{"compound": "Ge11C", "space_group": "P3m1", "system": "(0001) biaxial strain, ε = +1.6%", "method": "DFT-r2SCAN", "atomic volume [Å^3/atom]": 21.7}
{"compound": "cubic CaVO3", "space_group": "Pm-3m", "method": "DFT-PBEsol", "atomic volume [Å^3/atom]": 10.6}
{"compound": "indium bismuth chromium oxide (InBiCr2O6)", "space_group": "R3", "method": "PET-OMat-S (machine-learned potential)", "polycrystalline shear modulus in the Voigt-Reuss-Hill approximation [GPa]": 62.90, "polycrystalline Young's modulus (Hill) [GPa]": 165.9, "elastic tensor component C11 [GPa]": 258.9, "elastic tensor component C12 [GPa]": 134.3, "elastic tensor component C13 [GPa]": 105.8, "elastic tensor component C33 [GPa]": 190.1}
{"compound": "Y2Sc2InGa2N7", "space_group": "Imm2", "system": "+2% biaxial strain in the (010) plane", "method": "DFT-r2SCAN", "maximum first-shell bond length around indium [Å]": 2.448, "out-of-plane strain normal to (010) [%]": -1.505}
{"compound": "mercury manganese sulfide (HgMnS2)", "space_group": "Cm", "system": "(001) biaxial strain, ε = -0.8%", "method": "MACE-MPA-0 (machine-learned potential)", "strain-induced change in total energy [meV atom⁻¹]": 0.717, "average in-plane normal stress (+ tensile, − compressive) [GPa]": -0.584}
{"compound": "Sc2AlBiO6", "space_group": "R3", "system": "-1% biaxial strain in the (0001) plane", "method": "DFT-PBE", "theoretical direct band gap [eV]": 2.856}
{"compound": "scandium indium nitride (ScIn7N8)", "space_group": "C2/m", "system": "-3% strain applied along the [001] axis", "method": "DFT-PBE", "lattice parameter a [Å]": 21.81, "cell parameter along the b axis [Å]": 3.351, "unit-cell parameter c [Å]": 5.566, "mass per unit volume [g cm⁻³]": 7.867, "mean nearest-neighbor separation [Å]": 2.290, "shortest center-to-vertex distance in the N coordination polyhedron [Å]": 2.273}
{"compound": "NbWSe3Te", "space_group": "P3m1", "system": "(0001) biaxial strain, ε = -1%", "method": "rev-vdW-DF2", "out-of-plane strain normal to (0001) [%]": 0.417}
{"compound": "LiCu3 intermetallic", "space_group": "I4/mmm", "method": "MS2", "density of states within about 0.2 eV of the Fermi energy [states/eV per atom]": 0.309, "⟨v_F⟩ [10⁵ m/s]": 8.848}
{"compound": "BaGaGeH", "space_group": "P3m1", "system": "(11-20) biaxial strain, ε = +4.5%", "method": "PBE+D3", "atomic volume [Å^3/atom]": 23.3}
{"compound": "ScGaSi2O7", "space_group": "C2", "system": "on the lattice of ScInSi2O7", "method": "mBJ", "remark": "doubtful", "directionally averaged hole effective mass (harmonic mean) [mₑ]": 2.857}
{"compound": "FeSi-type RuSi", "space_group": "P213", "system": "+0.75% biaxial strain in the (001) plane", "method": "DFT-r2SCAN", "lowest optical phonon frequency at Γ (imaginary shown as negative) [cm^-1]": 164.8}
{"compound": "HfReS2Se2", "space_group": "P3m1", "system": "+3% biaxial strain in the (0001) plane", "method": "PBE+D3(BJ)", "density of states within about 0.2 eV of the Fermi energy [states/eV per atom]": 0.507, "strain-induced change in total energy [meV atom⁻¹]": 23.33, "average in-plane normal stress (+ tensile, − compressive) [GPa]": 5.967}
{"compound": "gadolinium gallium aluminum oxide (GdGa2AlO6)", "space_group": "R3", "method": "DFT-HSE06", "theoretical VBM–CBM gap [eV]": 4.91}
{"compound": "ilmenite-type MgMnO3", "method": "DFT-PBE", "remark": "not the ground state", "theoretical VBM–CBM gap [eV]": 1.53}
{"compound": "RbNiSO4", "space_group": "P21", "method": "PBE+U", "maximum atom-resolved spin moment [μ_B]": 0.970}
{"compound": "Mg2PCl", "space_group": "P-6m2", "method": "DFT-PBE", "effective mass of electrons [mₑ]": 0.30}
{"compound": "GaAlNP", "space_group": "P3m1", "system": "(0001) biaxial strain, ε = +1%", "method": "DFT (LDA)", "strain-induced change in total energy [meV atom⁻¹]": 2.278, "average in-plane normal stress (+ tensile, − compressive) [GPa]": 2.447}
{"compound": "AlSbSeTe2", "space_group": "R3m", "method": "DFT (LDA)", "elastic tensor component C44 [GPa]": 13.82, "ν (Hill average)": 0.299}
{"compound": "hafnium nitride (HfN)", "space_group": "P63/mmc", "system": "+2.4% strain applied along the [0001] axis", "method": "MACE-MPA-0 (machine-learned potential)", "remark": "without LO-TO splitting", "highest-frequency Γ mode without LO–TO splitting [cm^-1]": 538}
{"compound": "lithium platinum oxide (Li2PtO2)", "space_group": "Immm", "method": "MACE-MPA-0 (machine-learned potential)", "polycrystalline shear modulus in the Voigt-Reuss-Hill approximation [GPa]": 44.41, "polycrystalline Young's modulus (Hill) [GPa]": 116.2, "ν (Hill average)": 0.308, "speed of sound (longitudinal, polycrystalline) [km s⁻¹]": 4.675, "isotropic aggregate V_S [km s⁻¹]": 2.463, "Debye temperature (elastic) [K]": 369.4}
{"compound": "La2YAl3O9", "space_group": "P-3m1", "method": "PBE0", "theoretical VBM–CBM gap [eV]": 5.43}
{"compound": "NbWS2Se2", "space_group": "P-6m2", "system": "at 0.5 GPa", "method": "PBE+D3(BJ)", "atomic volume [Å^3/atom]": 19.0}
{"compound": "gallium aluminum nitride (GaAl2N3)", "space_group": "P3m1", "method": "DFT-PBE", "lattice parameter a [Å]": 3.157, "unit-cell parameter c [Å]": 15.30, "mass per unit volume [g cm⁻³]": 4.166, "mean nearest-neighbor separation [Å]": 1.916}